First-principles data

[r²SCAN on HSE06 geometries] monoclinic HfO2, S_{O}-W_{Hf} associate, charge +1, spin 1/2, on the O site with 4 Hf at a mean 2.20 Å, about C1 symmetry, nucleus: Hf with 7 O at 2.03 to 2.24 Å, 3.23 Å from the atom with the most spin (remark: hardly checked against measurements for such a metal; the isotropic part lacks core polarization): ¹⁷⁷Hf isotropic hyperfine parameter a_iso = 10.1 MHz, axial part (A∥ − A_iso)/2 of the ¹⁷⁷Hf hyperfine tensor = 0.48 MHz
[r²SCAN on HSE06 geometries] HfSiO4 (I41/amd), Cu on Hf's site, charge -1, spin 1, about C2v symmetry, nucleus: Hf with 8 O at 2.12 to 2.29 Å, 3.45 Å from the atom with the most spin, mean of 2 alike (remark: hardly checked against measurements for such a metal; the isotropic part lacks core polarization): ¹⁷⁷Hf isotropic hyperfine parameter a_iso = -3.91 MHz, axial part (A∥ − A_iso)/2 of the ¹⁷⁷Hf hyperfine tensor = 0.14 MHz
[r²SCAN on HSE06 geometries] HfZrO4 (Pc), Si on Hf's site next to Ta on Hf's site, polar orthorhombic phase, Hf and Zr in alternate (001) planes, charge 0, spin 1/2, about C1 symmetry, nucleus: Hf with 7 O at 2.03 to 2.29 Å, 3.74 Å from the atom with the most spin (remark: hardly checked against measurements for such a metal; this charge is never the stable one; the isotropic part lacks core polarization): ¹⁷⁷Hf isotropic hyperfine parameter a_iso = 1.24 MHz, axial part (A∥ − A_iso)/2 of the ¹⁷⁷Hf hyperfine tensor = 0.41 MHz
[PBEsol on HSE06 geometries] w-AlN, Hf_{Al}-Zn_{Al} associate, charge +1, spin 1/2, about Cs symmetry, nucleus: Hf with 5 N at 2.02 to 2.94 Å, part of the defect, 4.98 Å from the atom with the most spin (remark: the isotropic part lacks core polarization): ¹⁷⁷Hf isotropic hyperfine parameter a_iso = 10.7 MHz, axial part (A∥ − A_iso)/2 of the ¹⁷⁷Hf hyperfine tensor = 0.97 MHz